DFT results

When cubic krypton (#229) is calculated with LDA+SOC, the conduction-band effective mass is 0.53 mₑ. In the lab, Kr (solid, Fm-3m) shows an electron mass of 0.5 m_e (from Wannier series of methyl iodide impurity, impurity absorption spectra).

When C49 zirconium disilicide (-1% (010) biaxial strain) is calculated with r2SCAN, the electronic DOS in a window of about ±0.2 eV centered on the Fermi energy is 0.237 states/eV per atom, the strain energy is 3.323 meV atom⁻¹ and the mean in-plane stress σ∥ (positive = tensile) is -3.171 GPa.

When tetragonal Fe-Ni-Pd compound Fe2NiPd (#123) is calculated with r2SCAN, the c13 is 142.0 GPa, the c33 is 284.6 GPa, the c44 is 101.9 GPa, the largest single-site spin moment (m_max) is 3.072 μ_B, the VRH Poisson's ratio is 0.320 and the isotropic aggregate VP is 5.526 km/s.

We ran r2SCAN on NaVS2 (R3m) (+2% uniaxial strain along [11-20]) (remark: not the ground state) and found that its spin polarisation in the vicinity of the Fermi level is 100 %.